First-principles data

crystal, functional, remark, out-of-plane static permittivity of the film's bulk crystal, bulk high-frequency dielectric constant of the film material along the film normal
cubic TiC (100) covered by cubic HfO2 (110) (distorted by relaxation), r2SCAN+rVV10, this method missed its lab check, 31.9, 4.93
fcc Rh (100) covered by hexagonal BeO (10-10), r2SCAN+rVV10, this method missed its lab check, 6.71, 2.95
fcc Cu (100) covered by SiO2 (001) (P41212), r2SCAN+rVV10, this method missed its lab check, 3.85, 2.24
cubic NiAl (110) covered by cubic MgAl2O4 (110), r2SCAN+rVV10, this method missed its lab check, 7.88, 2.94
P41212 SiO2(001) on Fm-3m HfN(100), r2SCAN+rVV10, this method missed its lab check, 3.85, 2.24
MoS2 monolayer covered by tetragonal LaOF (001), r2SCAN+rVV10, this method missed its lab check, 10.7, 3.15
cubic Fe (110) covered by ferroelectric orthorhombic ZrO2 (110), r2SCAN+rVV10, this method missed its lab check, 24.4, 5.11
α-Ta (100) covered by monoclinic ZrO2 (11-1), r2SCAN+rVV10, this method missed its lab check, 19.4, 4.82
P-3m1 Ca(OH)2(0001) on Fm-3m Rh(111), r2SCAN+rVV10, this method missed its lab check, 4.34, 2.49
fcc Pt (110) covered by cubic La2O3 (110), r2SCAN+rVV10, this method missed its lab check, 16.6, 4.03
Pnma YScO3(110) on P4/mmm TiAl(101), r2SCAN+rVV10, this method missed its lab check, 24.8, 4.36
fcc Pt (100) covered by tetragonal LaOBr (001), r2SCAN+rVV10, this method missed its lab check, 11.1, 4.27